First-principles data

With r²SCAN, we obtain for rhombohedral Ba2BiTaO6 (biaxial ε∥ = +1%, (10-10) plane) a cell volume per atom of 15.9 Å³/atom.

With PET-OMat-S (machine-learned potential), we obtain for the cesium calcium manganese bromide Cs2CaMnBr6 (space group No. 164) a ΔHf of -1.75 eV/atom.

Calculations on TaMoGe2Si2 (space group No. 38) with r2SCAN+SOC yield a cell volume per atom of 14.8 Å³/atom.

With WC, we obtain for TaPd2 (space group Immm) (-1.5% biaxial strain in the (100) plane) a DOS within ~0.2 eV of EF of 0.585 states/eV per atom and a mean Fermi speed of 4.907 10⁵ m/s.

Calculations on Ta2WCO2 (space group Amm2) with HISS+SOC yield a calculated electronic band gap of 0.00 eV.

Calculations on MnSeF (space group No. 156) with r2SCAN+rVV10 yield an a of 3.376 Å, a c of 5.303 Å, a density of 4.850 g/cm^3 and an average nearest-neighbor distance of 2.275 Å.

Calculations on Tl2VF6 (space group Fm-3m) with r²SCAN yield a cell volume per atom of 17.1 Å³/atom.

With GGA-PBEsol, we obtain for ordered MgS0.4Te0.6 (space group No. 119) a ΔHf of -1.03 eV/atom.

With GGA-PBEsol, we obtain for the indium gallium phosphide In2GaP3 (space group No. 119) (biaxial ε∥ = -2.25%, (001) plane) a lowest zone-centre optic mode frequency (negative when imaginary) of 59.04 cm⁻¹, a directionally averaged lattice thermal conductivity κL at 300 K of 36.73 W/m·K, a lattice contribution to the thermal conductivity normal to the c axis at 300 K of 39.93 W/m·K and an average lattice thermal conductivity of the isotopically pure crystal at 300 K of 37.58 W/m·K.

With HSE, we obtain for In4NSbPAs (space group No. 8) (+0.75% axial strain in the [010] direction) a cell volume per atom of 25.3 Å³/atom.

With GGA-PBEsol, we obtain for the copper scandium sulfide CuScS2 (space group No. 122) (applied [001]–[110] shear of +2.25%) an E_strained − E_unstrained of 0.491 meV atom⁻¹ and a σ_shear of 0.346 GPa.

Calculations on Ba2Ga2Al2Se7S (space group Cm) with rev-vdW-DF2 yield a cell volume per atom of 29.1 Å³/atom.

Calculations on the strontium copper arsenide SrCuAs (space group No. 194) with HISS yield a lowest zone-centre optic mode frequency (negative when imaginary) of 81.60 cm⁻¹.

With HSE06+D3, we obtain for Sr2TeBr2 (space group No. 166) (+0.75% axial strain in the [0001] direction) (remark: without LO-TO splitting) a top zone-centre optical mode of 160 cm⁻¹.

Calculations on the palladium aluminum oxide PdAlO2 (space group No. 166) with SevenNet-0 (machine-learned potential) yield a cell volume per atom of 10.8 Å³/atom.

With DFT-LDA, we obtain for ordered Sn0.25Ge0.75 (space group No. 8) a DOS within ~0.4 eV of EF of 0.093 states/eV per atom.

Calculations on TiNbMo (space group Imma) with GGA-PBEsol yield a bulk elastic modulus of 178 GPa.

With GGA-PBEsol, we obtain for the rubidium sodium rhodium fluoride Rb2NaRhF6 (space group No. 225) (remark: without LO-TO splitting) a top zone-centre optical mode of 543 cm⁻¹.

With r2SCAN+D3(BJ), we obtain for the strontium titanium oxide Sr4Ti3O10 (space group No. 139) (remark: without LO-TO splitting) a top zone-centre optical mode of 749 cm⁻¹.

With r²SCAN, we obtain for KIBr2 (space group No. 194) a me* of 0.72 mₑ.

Calculations on scheelite-type ScVO4 (space group I41/a) (+2% biaxial strain in the (110) plane) with r²SCAN yield an ε(0) of 23.1.

With PBEsol on HSE06 bands+SOC, we obtain for the calcium zirconium nitride CaZrN2 (space group No. 166) (remark: doubtful) an orientation-averaged electron mobility at 300 K of 312.4 cm² V⁻¹ s⁻¹, a μe in the basal plane at 300 K of 319.7 cm² V⁻¹ s⁻¹, an electron mobility along the c axis at 300 K of 297.8 cm² V⁻¹ s⁻¹, a mean mobility of electrons parallel to the strained plane at T = 300 K of 319.7 cm² V⁻¹ s⁻¹, a mobility of electrons along the normal to the strained plane at T = 300 K of 297.8 cm² V⁻¹ s⁻¹ and an isotropically averaged hole mobility (T = 300 K) of 160.8 cm² V⁻¹ s⁻¹.

With PET-OMat-S (machine-learned potential), we obtain for the nickel zinc silicide NiZn2Si (space group No. 119) (constrained to the NiCu2Si lattice) a lowest zone-centre optic mode frequency (negative when imaginary) of 181.7 cm⁻¹.

With LAK, we obtain for L12 TiPt3 (+1% axial strain in the [111] direction) a DOS within ~0.2 eV of EF of 0.344 states/eV per atom, a mean Fermi speed of 2.764 10⁵ m/s, an E_strained − E_unstrained of 1.533 meV atom⁻¹ and a uniaxial tensile stress (negative in compression) of 3.120 GPa.

With GGA-PBEsol, we obtain for the cadmium tin arsenide CdSnAs2 (space group No. 115) (biaxial ε∥ = +1.2%, (001) plane) a cell volume per atom of 28.3 Å³/atom.

With r²SCAN, we obtain for PdTe2 (space group P-3m1) (+1% uniaxial strain along [11-20]) a DOS within ~0.2 eV of EF of 0.461 states/eV per atom, a mean Fermi speed of 6.488 10⁵ m/s, an E_strained − E_unstrained of 0.663 meV atom⁻¹ and a uniaxial tensile stress (negative in compression) of 0.845 GPa.

With DFT-LDA, we obtain for the calcium iodide CaI2 (space group No. 166) a calculated electronic band gap of 3.31 eV. As measured, CaI2 (P-3m1) has a band gap of 6.0 eV.

Calculations on half-Heusler HfPtGe with PET-MAD-S 1.6 (machine-learned potential) yield an aggregate compressional wave velocity VP of 4.187 km s⁻¹, a transverse sound velocity vt of the polycrystalline aggregate of 2.049 km s⁻¹ and a Debye temperature from elastic constants of 256.3 K.

Calculations on Ba4Se2BrCl3 (space group Cm) with GW (G0W0@r2SCAN) yield a calculated direct gap Eg,dir of 5.028 eV.

With GGA-PBEsol, we obtain for Al2S2Se (space group No. 44) a directionally averaged hole effective mass (harmonic mean) of 0.763 mₑ, a modulus of rigidity (Hill average) of 20.67 GPa, a VRH-averaged elastic modulus E of 51.38 GPa, an isotropic Poisson ratio (VRH) of 0.243 and an aggregate compressional wave velocity VP of 4.548 km s⁻¹.

With HSE, we obtain for Nb2AlN (space group R-3m) an elastic constant C44 of -19.09 GPa.

With PET-OMat-S (machine-learned potential), we obtain for the Fe-Cu-In compound FeCu2In4 (space group No. 139) (remark: not the ground state) a ΔHf of 0.14 eV/atom.